DFT results

Crystal  Space group  Theory  Formation energy per atom [eV per atom]
orthorhombic La2Cu2Sn  No. 71  r2SCAN  -0.46